Computed values

Compound & Space group & Case & Theory & Remark & Work function Φ [eV] \\
\hline
(100) AlAg$_{2}$ surface & C2/c, No. 15 & 10.6 Å film & DFT (r2SCAN) & - & 4.16 \\
RuCoNi2 & P-6m2 & (11-20) surface, 5.1 Å film & hybrid DFT (HSE06) & doubtful: the run may have ended in a false, metastable or unconverged electronic or spin state & 4.21 \\
AuNb$_{2}$ & - & (100)-oriented film, about 8 Å thick, with W for the outermost Nb & hybrid DFT (HSE06) & - & 4.23 \\
(010) Sc$_{6}$GeS$_{5}$ surface & C2/m, No. 12 & 16.5 Å film & HSE12s & - & 2.86 \\
TaNbAgS4 & P3m1 & sheet, 2 layers & MS-PBEl & doubtful & 5.77 \\
(001) Pd$_{2}$Ta surface & I4/mmm, No. 139 & 8.4 Å film & hybrid DFT (HSE06) & - & 5.28 \\
SnCu$_{2}$Cl$_{6}$ & - & palladium substitutional on copper in a sheet, 1 in 8 & r2SCAN+D3(BJ)-ATM & doubtful & 4.90 \\
(11$\bar{2}$0) Ga$_{3}$Ba$_{2}$Si surface & P$\bar{6}$m2, No. 187 & 4.3 Å film & DFT (PBEsol) & - & 3.02 \\